Task: estimate the RPA@PBEsol//r2SCAN+rVV10 result for AlMe2Cl adsorbed on fluorinated monoclinic HfO2(001), with 7.6 bridging F per nm² (0.95 intact molecules per nm²) (remark: not checked against measurements; one of several forms of this termination; counts from the monomer, though the vapour can be largely dimers; the surface is metastable, as it has a lower form).
Answer: electronic adsorption energy ΔE_ads, exothermic negative -1.94 eV

Task: estimate the harmonic transition-state theory on RPBE//rev-vdW-DF2 result for the reaction cyclo[CH(SiI2)CHCHCHCH]* → cyclo[CH(SiI)CHCHCHCH]* + I* on Si-terminated PtSi(011) (axes b < a < c).
Answer: log10 of the rate constant of the forward reaction in s⁻¹ at 200 °C 9.2, log10 of the rate constant of the forward reaction in s⁻¹ at 300 °C 9.8, log10 of the rate constant of the forward reaction in s⁻¹ at 400 °C 10.2 and base-10 logarithm of the per-site reverse rate constant in s⁻¹ at 300 °C and unit coverages 4.1

Task: estimate the r2SCAN+rVV10 result for coherently strained Nb on Al(110) (remark: this method missed its lab check on wetting).
Answer: differential formation energy per atom of monolayer 1, unstrained bulk metal reference (wetting if negative) 0.78 eV, per-atom energy of added monolayer 2 with the unstrained bulk metal as zero 0.12 eV, per-atom energy of added monolayer 3 with the unstrained bulk metal as zero 0.25 eV, Δγ = (EML/sub − E_sub − N E_bulk)/A 1.11 J/m2, energy released per atom on forming the first monolayer from free gas-phase atoms (positive if exothermic) 5.98 eV and subsurface burial energy of the first monolayer, per atom (negative if burial is favored) -1.36 eV

Q: What does r2SCAN+rVV10 give for B-doped layered hexagonal AlN (8.33% of cation sites, layers held flat) (in-plane cell vectors of the wurtzite phase's (0001) plane scaled by -1% biaxial strain, one special quasi-random Al44B4N48 cell)?
A: The average effective coordination number of Al is 3.4, the mean bond length around Al is 1.801 Å, the average effective coordination number of B is 3.0, the mean bond length around B is 1.473 Å, the average effective coordination number of N is 3.0 and the mean bond length around N is 1.733 Å.

Task: estimate the DFT (r2SCAN) result for GaN (P63mc) (wurtzite structure, under a constant hydrostatic pressure of 8 GPa, in shear on (0001) along [1-100], other stresses relaxed, stress and strain counted from the hydrostatic state).
Answer: effective elastic constant of the slowest sound wave at shear strain γ = 31.5% 10.9 GPa

Task: estimate the transition-state theory on optB88-vdW//r2SCAN+rVV10 result for the reaction Hf(NMe2)4 → C8H23HfN4* + H* (by C-H scission, on the surface's metal atoms; Hf(NMe2)4 = tetrakis(dimethylamido)hafnium) at a full inhibitor layer of butanethiol (bound by BuSH → C4H9S* + ½ H2; 5.6 per nm²), less one molecule per cell, on bare TiN(100) (1.78 nm² cell, gas at 10 Pa) (remark: not checked against measurements; from a constrained structure, not a true saddle; its electronic state is in doubt; the reference layer relaxed to a lower form; with estimated vibrations).
Answer: lg(k/s⁻¹) for the reaction starting from the adsorbed state, 250 °C -24.0

Q: What does ωB97M-V/SMD//B3LYP-D4 give for the Si-N bond-breaking reaction in wet etching of silicon nitride (modeled as a Si(NH2)2F-NHSiH3 cluster) by aqueous HF2⁻ with NH4⁺ (associative route in 1 M pre-associated etchant with 3 extra explicit solvent waters) (remark: this method missed its lab check)?
A: The G(reactant complex) − G(separated reactants) at 25 °C is 27.2 kJ mol⁻¹, the Gibbs free energy of the first transition state (Si-F bond formation) relative to the separated reactants at 25 °C is 37.8 kJ mol⁻¹, the ΔG(INT1, adduct) at 25 °C relative to separated reactants is -23.8 kJ mol⁻¹, the Gibbs free energy of the second transition state (H transfer) relative to the separated reactants at 25 °C is -8.9 kJ mol⁻¹, the ΔG of the second intermediate vs. separated reactants (adduct, 25 °C) is -20.4 kJ mol⁻¹ and the G(TS3, Si-F forming) − G(separated reactants) at 25 °C is -13.9 kJ mol⁻¹.

Q: What does DFT (LDA) give for perovskite SrTiO3 with 1 Sc for Ti and 1 F for O in 8 formula units (lowest arrangement found, stress-free, space group Cm, pseudocubic axes a ≤ b ≤ c, single domain at 0 K and fixed strain) (remark: the same calculation in r2SCAN+rVV10 missed its lab check; the cell is polar, so this may be a frozen ferroelectric's response; omits the quantum motion that keeps real SrTiO3 non-polar)?
A: The effective k value along c over ±1 MV/cm is 165, the induced polarization P_ind at E = 1 MV/cm (along c, stiffer polarity) is 12.45 μC cm⁻², the energy-storage density W at E = 1 MV/cm (E ∥ c, stiffer polarity) is 4.74 J/cm³, the electric polarisation induced by a 1 MV/cm field in the more polarisable sense of the c axis is 16.65 μC cm⁻² and the stored energy density at 1 MV/cm along c (softer field polarity) is 5.40 J/cm³.